Calculated properties

RPBE//rev-vdW-DF2 gives Co(CO)2 adsorbed on Si-terminated CoSi2(111) precovered with 2.7 Co per nm² (1.12 nm² of surface per periodic cell) (remark: the same calculation in rev-vdW-DF2 missed its lab check on clean surfaces; the program warned about an electronic state) a formation energy ΔE_f with respect to solid cobalt and gaseous CH4, H2O and H2 of 2.92 eV and a ΔΔE_ads vs. clean surface (positive = weaker binding) of 0.17 eV.
harmonic transition-state theory on r2SCAN+rVV10//rev-vdW-DF2 predicts that the reaction Mo((CH3)3CN)2(N(CH3)2)2* → Mo((CH3)3CN)2(N(CH3)2)* + N(CH3)2* on Si-terminated tetragonal MoSi2(112) precovered with 2.4 N(CH3)2 per nm² (1.65 nm² cell) (remark: the same calculation in rev-vdW-DF2 missed its lab check on clean surfaces' barriers; the surface itself rearranges; the layer rearranges into a higher form than its reference, and a lower one may exist; may be too fast, as any rise to the separated fragments isn't counted) has a base-10 logarithm of the forward reaction rate constant in s⁻¹ at 200 °C of 1.7, a base-10 logarithm of the forward reaction rate constant in s⁻¹ at 300 °C of 3.5, a base-10 logarithm of the forward reaction rate constant in s⁻¹ at 400 °C of 4.8 and a log10 of the reactive sticking probability at 300 °C, assuming no blocking by the layer of 0.0.
RPBE//rev-vdW-DF2 predicts that the Si-terminated HfSi(210) (axes b < c < a) step H2* + I* → HI* + H* has an activation energy relative to the separately adsorbed reactants of 1.54 eV.
HISS predicts that N on O's site with added H near the interface of amorphous Al2O3 on β-Ga2O3(-201) (3.3 Å into the β-Ga2O3 from interface 1) (remark: one site in one model; an unsure charge correction; the passivant doesn't stay bonded at the defect; its depth differs with its charge; not checked against measurements) has a binding energy with respect to atomic H (positive = exothermic binding), q = +4 → +4 of 4.49 eV.
LAK on r2SCAN geometries predicts that a Zn atom (bonded to 4 O; 3.49 Å from the defect) at interstitial H (charge -1; as H on metal; nearest metals Zn at 1.7 Å, Zn at 1.7 Å, Zn at 2.2 Å, Zn at 2.8 Å and Zn at 3.4 Å) in Ga-Zn-O in the amorphous phase (Ga:Zn at. ratio 1:5) (remark: such values missed their lab check; a learned potential made the glass; usually not the lowest form at this charge; the sign means little, as η is near 1) has a ⁶⁷Zn quadrupole coupling constant (C_Q) of 19.8 MHz.
PBEsol predicts that the band of the symmetric Si-C stretch of CH3 bonded to Si (mixed with the symmetric Si-N stretch of NH bonded to two Si; 2 modes per cell) at the reacting site after the step N-H* + SiMe3(NMe2) → N-SiMe2(NMe2)* + CH4 on β-Si3N4(0001) with 6.0 NH2 and 6.0 NH per nm² (1.5 nm² cell) (remark: not checked against measurements; the product may have lower forms) has an infrared band strength per cell for out-of-plane polarisation of 2.6 km/mol.
r2SCAN predicts that V_Ge near the GeO2/Ge(001) interface (d = 5.1 Å into Ge from interface 1, 4 bonded Ge neighbours) (remark: one site in one model; not converged with the cell's size; the same calculation in HSE06 missed its lab check) has a U_eff = E(q+1) + E(q−1) − 2E(q) at q = -1 of 0.12 eV and a U_eff = E(q+1) + E(q−1) − 2E(q) at q = -2 of 0.52 eV.
PBEsol on r2SCAN+rVV10 geometries gives a 4-cation-layer (10-10) free-standing slab of La2O3 in the hexagonal P-3m1 phase (indices based on a 3.9 × 3.9 × 6.1 Å unit cell, 2×1 supercell, coverage of 2 HF per 48 Å² on each side) (remark: not checked against measurements; sensitive to the arrangement of H) an absolute difference in E_vac between the top and bottom surfaces of 0.01 eV.
DD-r2SCAN predicts that a vacancy on the silicon sublattice in zircon (ZrSiO4) (net magnetization 1 μB (q = -1), 0 μB (q = -2), metastable geometry for q = -2) (remark: one charge is never the lowest (negative U); one vibration describes it poorly; from an extrapolated curve; such barriers missed their lab check, and real ones can be far lower) has a classical hole-capture energy barrier from the crossing of the configuration-coordinate curves, initial charge -2 of 1.91 eV.
r2SCAN predicts that monoclinic (P21/c) ZrO2 with Zn on 6.25% of the cation sites and W on 6.25% of the cation sites (stress-free, one quasi-random Zr28Zn2W2O64 cell) has a mean static k value at fixed strain of 21.7, a smallest eigenvalue of the static ε_r tensor at zero strain change of 17.7, a middle eigenvalue of the static dielectric tensor at fixed strain of 23.0 and a largest eigenvalue of the static dielectric tensor at fixed strain of 24.3.
PBEsol on r2SCAN+rVV10 geometries gives a slab model of the monoclinic Hf0.5Zr0.5O2 (-111) surface (P21/c, free-standing, 6 cation layers) (Hf and Zr in alternate planes, 2×1 cell, bare, doped with 2 La for Hf and 1 O vacancy per 88 Å² cell, dopants in the outermost cation layer) (remark: not checked against measurements) a La doping energy ΔE with uptake of La2O3 (hexagonal) and release of HfO2 (monoclinic) of -0.708 eV per La and a change in the vacuum level difference across the slab relative to the undoped slab (surface closer to the dopants minus surface farther away) of -0.79 eV.
transition-state theory with Eckart tunneling on ωB97M-V//ωB97X-D3(BJ) gives the addition reaction Nb((CH3)3CN)(N(CH3)2)3 + BH3 → NbH(BH2NC(CH3)3)(N(CH3)2)3 in the gas phase (remark: not checked against measurements; in ωB97M-V at 300 °C it's limited by collisions, so only an upper bound; part of the path wasn't followed, so the barrier may be higher; a lower saddle may exist; overstated, as the saddle lies below the reactants; may be far slower at low pressure; the pair may be trapped as a complex) a decadic logarithm of the fraction of reactive collisions in the infinite-pressure limit at 100 °C of 0.0, a decadic logarithm of the fraction of reactive collisions in the infinite-pressure limit at 200 °C of 0.0, a decadic logarithm of the fraction of reactive collisions in the infinite-pressure limit at 300 °C of 0.0 and a decadic logarithm of the fraction of reactive collisions in the infinite-pressure limit at 400 °C of 0.0.
LAK + Landauer transport gives Cu solute at the fcc Rh Σ3 (112)[1-10] STGB (solute in place of Rh, solute density per area 5.65 nm⁻²) (remark: the same calculation in r2SCAN missed its lab check on pure metals' clean boundaries; may not be converged) an added area-specific resistance vs. the undoped boundary of 0.093 fΩ m², a specific resistance of 0.440 fΩ m², an average electron reflection coefficient of 50.7 % and a specific Landauer conductance (per unit area) of 1.151 ×10¹⁵ S/m².
r2SCAN+rVV10 predicts that the reaction Hf(NMe2)4 → Hf(NMe2)3* + NMe2* (dissociative adsorption) on bare SnO2(110) (rutile) (cell cross-section 1.29 nm² parallel to the surface) (remark: this method missed its lab check on barriers; a higher saddle may lie on the way; charge probably enters the slab's conduction band, so it's sensitive to the k-mesh and method; its electronic state is in doubt; sensitive to the slab's thickness; the saddle covers only a later part of the step) has a transition state energy with respect to the isolated reactants of -3.61 eV.
PBEsol on rescaled r2SCAN geometries gives the bound C–vacancy pair, with the vacancy on the W site, in WSi2 in I4/mmm (C adjacent to 5 Si, counting the cost of creating the vacancy, diamond as C source, pure W as sink for the removed atom) (remark: not checked against measurements; vacancy energies converge slowly with the cell's size in this crystal) a solution energy without ZPE correction of 5.92 eV.
HSE06 gives rhodium at the indium position in ordered In0.25Al0.75P in P-43m (chemically ordered alloy, elemental reservoirs (Δμ_i = 0 for all species)) (remark: a hybrid suits this metal reservoir poorly; not checked against measurements) an E_form (E_F at midgap) of 1.45 eV, an equilibrium charge state for a mid-gap Fermi level of -1 e, a defect formation energy at the valence band maximum (q = +2) of 0.54 eV, a defect formation energy at the valence band maximum (q = +1) of 0.69 eV, a defect formation energy at the valence band maximum (q = 0) of 1.47 eV and a defect formation energy at the valence band maximum (q = -1) of 2.65 eV.
binary-encounter-Bethe (BEB) theory on G0W0 levels//ωB97X-D3(BJ) predicts that gaseous Pt(MeCp)Me2(NH2) (name: amidodimethyl(methylcyclopentadienyl)platinum) (remark: not checked against measurements) has a total electron-impact ionization cross section at the peak of 32.7 Å² and an electron kinetic energy at the ionisation cross-section peak (E_peak) of 72 eV.
G0W0@ωB97X-D3(BJ)//ωB97X-D3(BJ) gives gaseous C3F3 (name: trifluoropropargyl radical) (remark: not checked against measurements) a binding energy of the occupied level numbered 13 from the HOMO, degenerate sets counted once of 24.1 eV, a binding energy of the occupied level numbered 14 from the HOMO, degenerate sets counted once of 26.2 eV, a binding energy of the occupied level numbered 15 from the HOMO, degenerate sets counted once of 38.8 eV, a binding energy of the occupied level numbered 16 from the HOMO, degenerate sets counted once of 39.7 eV and a binding energy of the occupied level numbered 17 from the HOMO, degenerate sets counted once of 40.5 eV.
ωB97M-V//ωB97X-D3(BJ) predicts that the gas-phase dissociative electron attachment e⁻ + TeMe(NEt2) → Te(NEt2) + CH3⁻ (remark: not checked against measurements) has a thermodynamic energy threshold E_thr at 0 K of 2.01 eV.
r2SCAN-D4//ωB97X-D3(BJ) gives an intermediate species in the vapor-phase ligand exchange of YCl3 with AlH(CH3)2 producing YHCl2 and Al(CH3)2Cl (singlet state, old and new bonds both present) (remark: not checked against measurements) a ΔH_298 with respect to the isolated reactants of -156.2 kJ/mol.
PBE0-D3(BJ) on r2SCAN+rVV10 geometries gives the reaction Si-O + NH3 → Si-NH2 + H-O of one molecule with one Si-O bond in amorphous-phase La2Si2O7 (avg. over 2 typical bond sites) (remark: barely checked against measurements; a learned potential made the glass; probably about 0.2 eV too low, to judge by coupled cluster on molecules; the search is unsure in glasses with a metal; at some sites the attacked bond doesn't fully break; a higher saddle may lie on the way; includes the molecule's move from another atom, where it may react more easily) a transition-state energy above the molecule's lowest state beside the bond of 1.88 eV.
r2SCAN predicts that GaP (F-43m) with Te replacing 1.56% of the P atoms (3.9×10²⁰ cm⁻³) (periodic charge-neutral doping, pristine r2SCAN lattice constants) (remark: not checked against measurements) has a change in the Fermi level's height above the CBM on including SOC (rigid bands of the undoped host filled with as many electrons) of 0.000 eV.
B2GP-PLYP-D3(BJ)//ωB97X-D3(BJ) gives the gas-phase dissociative ionization e⁻ + Nb(NMe2)5 → Nb(NMe2)4 + NMe2⁺ (rearranged) + 2 e⁻ (remark: not checked against measurements) a thermodynamic energy threshold E_thr at 0 K of 8.08 eV.
PBEsol (partly with r2SCAN force constants) + T-matrix and Boltzmann transport gives a tantalum interstitial in zinc-blende BP (charge state +1, free-carrier scattering neglected) (remark: the same calculation in r2SCAN missed its lab check on dopants that give free carriers; rough, as it's largely extrapolated to long waves; from a small supercell, whose images affect the defect strongly) a κ_L at 300 K with 1 × 10²¹ defects/cm³ of 20.2 W/(m·K).